DFT results

Task: estimate the r2SCAN + Boltzmann transport result for YCu2Si2 in I4/mmm, tetragonal (remark: this method missed its lab check).
Answer: phonon-limited resistivity at 373 K (along a) 13.1 μΩ cm, phonon-limited resistivity at 373 K (along c) 12.8 μΩ cm and phonon-limited resistivity at 373 K (averaged over directions) 13.0 μΩ cm

Task: estimate the r2SCAN + SOC + Boltzmann transport result for LiPd in P-6m2 (remark: the same calculation in r2SCAN missed its lab check).
Answer: phonon-limited resistivity at 373 K (along a) 2.99 μΩ cm, phonon-limited resistivity at 373 K (along c) 12.5 μΩ cm and phonon-limited resistivity at 373 K (averaged over directions) 4.01 μΩ cm

Task: estimate the PBEsol + Boltzmann transport result for hexagonal ReB2 (remark: the same calculation in r2SCAN missed its lab check).
Answer: phonon-limited resistivity at 373 K (along a) 16.0 μΩ cm, phonon-limited resistivity at 373 K (along c) 3.90 μΩ cm and phonon-limited resistivity at 373 K (averaged over directions) 7.87 μΩ cm

Task: estimate the PBEsol + Boltzmann transport result for V2B3 in Cmcm, orthorhombic (remark: the same calculation in r2SCAN missed its lab check).
Answer: phonon-limited resistivity at 373 K (along a) 16.3 μΩ cm, phonon-limited resistivity at 373 K (along b) 20.5 μΩ cm, phonon-limited resistivity at 373 K (along c) 12.7 μΩ cm and phonon-limited resistivity at 373 K (averaged over directions) 15.9 μΩ cm

Q: What does RPBE + Boltzmann transport give for SrNi3Ge2 in P63/mmc, hexagonal (remark: the same calculation in r2SCAN missed its lab check)?
A: The phonon-limited resistivity at 373 K (along a) is 12.9 μΩ cm, the phonon-limited resistivity at 373 K (along c) is 259 μΩ cm and the phonon-limited resistivity at 373 K (averaged over directions) is 18.9 μΩ cm.

Task: estimate the RPBE + Boltzmann transport result for hexagonal NbB2 (remark: the same calculation in r2SCAN missed its lab check).
Answer: phonon-limited resistivity at 373 K (along a) 13.5 μΩ cm, phonon-limited resistivity at 373 K (along c) 13.3 μΩ cm and phonon-limited resistivity at 373 K (averaged over directions) 13.4 μΩ cm

Q: What does r2SCAN + Boltzmann transport give for YCo2B2 in I4/mmm, tetragonal (remark: this method missed its lab check)?
A: The phonon-limited resistivity at 373 K (along a) is 19.7 μΩ cm, the phonon-limited resistivity at 373 K (along c) is 12.9 μΩ cm and the phonon-limited resistivity at 373 K (averaged over directions) is 16.7 μΩ cm.

Task: estimate the r2SCAN + Boltzmann transport result for hexagonal WC in P-6m2, hexagonal (remark: this method missed its lab check).
Answer: phonon-limited resistivity at 373 K (along a) 18.4 μΩ cm, phonon-limited resistivity at 373 K (along c) 18.2 μΩ cm and phonon-limited resistivity at 373 K (averaged over directions) 18.3 μΩ cm

Task: estimate the PBEsol + Boltzmann transport result for hexagonal MoP (remark: the same calculation in r2SCAN missed its lab check).
Answer: phonon-limited resistivity at 373 K (along a) 14.9 μΩ cm, phonon-limited resistivity at 373 K (along c) 11.0 μΩ cm and phonon-limited resistivity at 373 K (averaged over directions) 13.3 μΩ cm

Task: estimate the r2SCAN + Boltzmann transport result for Ti2AlC MAX phase in P63/mmc, hexagonal (remark: this method missed its lab check).
Answer: phonon-limited resistivity at 373 K (along a) 11.3 μΩ cm, phonon-limited resistivity at 373 K (along c) 43.8 μΩ cm and phonon-limited resistivity at 373 K (averaged over directions) 15.1 μΩ cm

Q: What does r2SCAN + Boltzmann transport give for D022 VNi3 (remark: this method missed its lab check)?
A: The phonon-limited resistivity at 373 K (along a) is 18.1 μΩ cm, the phonon-limited resistivity at 373 K (along c) is 16.8 μΩ cm and the phonon-limited resistivity at 373 K (averaged over directions) is 17.6 μΩ cm.

Task: estimate the RPBE + Boltzmann transport result for B19 WIr in Pmma, orthorhombic (remark: the same calculation in r2SCAN missed its lab check).
Answer: phonon-limited resistivity at 373 K (along a) 15.2 μΩ cm, phonon-limited resistivity at 373 K (along b) 15.0 μΩ cm, phonon-limited resistivity at 373 K (along c) 15.6 μΩ cm and phonon-limited resistivity at 373 K (averaged over directions) 15.3 μΩ cm

Task: estimate the r2SCAN + SOC + Boltzmann transport result for SrAg2Ge2 in I4/mmm (remark: the same calculation in r2SCAN missed its lab check).
Answer: phonon-limited resistivity at 373 K (along a) 20.2 μΩ cm, phonon-limited resistivity at 373 K (along c) 11.7 μΩ cm and phonon-limited resistivity at 373 K (averaged over directions) 16.3 μΩ cm

Task: estimate the r2SCAN + SOC + Boltzmann transport result for ZrCo2Si2 in I4/mmm, tetragonal (remark: the same calculation in r2SCAN missed its lab check).
Answer: phonon-limited resistivity at 373 K (along a) 23.3 μΩ cm, phonon-limited resistivity at 373 K (along c) 9.85 μΩ cm and phonon-limited resistivity at 373 K (averaged over directions) 16.0 μΩ cm

Task: estimate the r2SCAN + Boltzmann transport result for CrB-type YSi in Cmcm, orthorhombic (remark: this method missed its lab check).
Answer: phonon-limited resistivity at 373 K (along a) 93.8 μΩ cm, phonon-limited resistivity at 373 K (along b) 48.5 μΩ cm, phonon-limited resistivity at 373 K (along c) 15.3 μΩ cm and phonon-limited resistivity at 373 K (averaged over directions) 31.0 μΩ cm

Task: estimate the PBEsol + Boltzmann transport result for ZrAu3 in Pmmn (with the a axis shorter than b) (remark: the same calculation in r2SCAN missed its lab check).
Answer: phonon-limited resistivity at 373 K (along a) 36.1 μΩ cm, phonon-limited resistivity at 373 K (along b) 21.8 μΩ cm, phonon-limited resistivity at 373 K (along c) 51.0 μΩ cm and phonon-limited resistivity at 373 K (averaged over directions) 32.2 μΩ cm

Task: estimate the r2SCAN + Boltzmann transport result for FeB-type TiB (remark: this method missed its lab check).
Answer: phonon-limited resistivity at 373 K (along a) 34.1 μΩ cm, phonon-limited resistivity at 373 K (along b) 13.4 μΩ cm, phonon-limited resistivity at 373 K (along c) 29.6 μΩ cm and phonon-limited resistivity at 373 K (averaged over directions) 21.8 μΩ cm

Task: estimate the RPBE + Boltzmann transport result for LuPdAl in P-62m (remark: the same calculation in r2SCAN missed its lab check; the phonons aren't converged; the lattice has imaginary phonons at 295 K in one or more functionals).
Answer: phonon-limited resistivity at 373 K (along a) 49.3 μΩ cm, phonon-limited resistivity at 373 K (along c) 23.8 μΩ cm and phonon-limited resistivity at 373 K (averaged over directions) 36.3 μΩ cm

Task: estimate the r2SCAN + SOC + Boltzmann transport result for D022 Al3Hf (D022 structure) (remark: the same calculation in r2SCAN missed its lab check).
Answer: phonon-limited resistivity at 373 K (along a) 12.1 μΩ cm, phonon-limited resistivity at 373 K (along c) 13.2 μΩ cm and phonon-limited resistivity at 373 K (averaged over directions) 12.5 μΩ cm

Task: estimate the RPBE + Boltzmann transport result for Pd5AgP in P4/mmm, tetragonal (remark: the same calculation in r2SCAN missed its lab check).
Answer: phonon-limited resistivity at 373 K (along a) 13.3 μΩ cm, phonon-limited resistivity at 373 K (along c) 16.9 μΩ cm and phonon-limited resistivity at 373 K (averaged over directions) 14.3 μΩ cm

Task: estimate the RPBE + Boltzmann transport result for ScCu2Si2 in I4/mmm (remark: the same calculation in r2SCAN missed its lab check).
Answer: phonon-limited resistivity at 373 K (along a) 13.6 μΩ cm, phonon-limited resistivity at 373 K (along c) 15.6 μΩ cm and phonon-limited resistivity at 373 K (averaged over directions) 14.2 μΩ cm

Task: estimate the r2SCAN + Boltzmann transport result for η2-CuAl in C2/m, monoclinic (remark: this method missed its lab check).
Answer: phonon-limited resistivity at 373 K (xx, along a) 7.53 μΩ cm, phonon-limited resistivity at 373 K (yy, along b) 5.21 μΩ cm, phonon-limited resistivity at 373 K (zz) 6.28 μΩ cm, phonon-limited resistivity at 373 K (xz) 0.895 μΩ cm and phonon-limited resistivity at 373 K (averaged over directions) 6.13 μΩ cm

Q: What does r2SCAN + SOC + Boltzmann transport give for CuAu-type MgIn (remark: the same calculation in r2SCAN missed its lab check)?
A: The phonon-limited resistivity at 373 K (along a) is 6.74 μΩ cm, the phonon-limited resistivity at 373 K (along c) is 8.10 μΩ cm and the phonon-limited resistivity at 373 K (averaged over directions) is 7.14 μΩ cm.

Q: What does RPBE + Boltzmann transport give for Mo3B2 in P4/mbm, tetragonal (remark: the same calculation in r2SCAN missed its lab check)?
A: The phonon-limited resistivity at 373 K (along a) is 26.9 μΩ cm, the phonon-limited resistivity at 373 K (along c) is 41.8 μΩ cm and the phonon-limited resistivity at 373 K (averaged over directions) is 30.5 μΩ cm.

Q: What does RPBE + Boltzmann transport give for Zr4Al3 in P6/mmm, hexagonal (remark: the same calculation in r2SCAN missed its lab check)?
A: The phonon-limited resistivity at 373 K (along a) is 44.3 μΩ cm, the phonon-limited resistivity at 373 K (along c) is 21.4 μΩ cm and the phonon-limited resistivity at 373 K (averaged over directions) is 32.7 μΩ cm.

Task: estimate the r2SCAN + Boltzmann transport result for SrAu5 in P6/mmm (remark: this method missed its lab check).
Answer: phonon-limited resistivity at 373 K (along a) 29.2 μΩ cm, phonon-limited resistivity at 373 K (along c) 10.5 μΩ cm and phonon-limited resistivity at 373 K (averaged over directions) 18.3 μΩ cm

Q: What does PBEsol + Boltzmann transport give for beta-WB in Cmcm, orthorhombic (remark: the same calculation in r2SCAN missed its lab check)?
A: The phonon-limited resistivity at 373 K (along a) is 21.0 μΩ cm, the phonon-limited resistivity at 373 K (along b) is 16.1 μΩ cm, the phonon-limited resistivity at 373 K (along c) is 15.2 μΩ cm and the phonon-limited resistivity at 373 K (averaged over directions) is 17.1 μΩ cm.

Task: estimate the PBEsol + Boltzmann transport result for D019 Al3Y in P63/mmc, hexagonal (remark: the same calculation in r2SCAN missed its lab check).
Answer: phonon-limited resistivity at 373 K (along a) 31.6 μΩ cm, phonon-limited resistivity at 373 K (along c) 15.2 μΩ cm and phonon-limited resistivity at 373 K (averaged over directions) 23.2 μΩ cm

Q: What does RPBE + Boltzmann transport give for CaNi2Si in P63/mmc, hexagonal (remark: the same calculation in r2SCAN missed its lab check)?
A: The phonon-limited resistivity at 373 K (along a) is 11.6 μΩ cm, the phonon-limited resistivity at 373 K (along c) is 65.4 μΩ cm and the phonon-limited resistivity at 373 K (averaged over directions) is 16.0 μΩ cm.

Q: What does r2SCAN + Boltzmann transport give for C49 ZrSi2 (remark: this method missed its lab check)?
A: The phonon-limited resistivity at 373 K (along a) is 19.2 μΩ cm, the phonon-limited resistivity at 373 K (along b) is 44.9 μΩ cm, the phonon-limited resistivity at 373 K (along c) is 16.1 μΩ cm and the phonon-limited resistivity at 373 K (averaged over directions) is 22.0 μΩ cm.

Q: What does RPBE + Boltzmann transport give for Sc3MgRu2 in P4/mmm (remark: the same calculation in r2SCAN missed its lab check)?
A: The phonon-limited resistivity at 373 K (along a) is 18.2 μΩ cm, the phonon-limited resistivity at 373 K (along c) is 13.5 μΩ cm and the phonon-limited resistivity at 373 K (averaged over directions) is 16.3 μΩ cm.

Task: estimate the r2SCAN + Boltzmann transport result for LaPd2Si2 in I4/mmm, tetragonal (remark: this method missed its lab check).
Answer: phonon-limited resistivity at 373 K (along a) 32.3 μΩ cm, phonon-limited resistivity at 373 K (along c) 13.7 μΩ cm and phonon-limited resistivity at 373 K (averaged over directions) 22.3 μΩ cm